Simulation summary

We ran r²SCAN on Be<sub>2</sub>MgO<sub>3</sub> (space group Pbcn, no. 60) and found that its lattice contribution to the thermal conductivity along a at room temperature (Boltzmann transport, r2SCAN functional) is 15.42 W m-1 K-1, its component of the lattice thermal conductivity tensor along b at room temperature (DFT-r2SCAN, BTE) is 17.67 W m-1 K-1, its r2SCAN BTE lattice thermal conductivity along c at room temperature is 17.24 W m-1 K-1, its mean free path above which phonons carry half of the heat at room temperature (Boltzmann transport, r²SCAN) is 66.9 nm, its lattice contribution to the thermal conductivity at room temperature (directional average, single isotope per element, r2SCAN + BTE) is 16.99 W m-1 K-1 and its τ<sub>4ph</sub>⁻¹/τ<sub>tot</sub>⁻¹ for heat-carrying modes (r2SCAN-BTE, T = 300 K) is 8.8 %.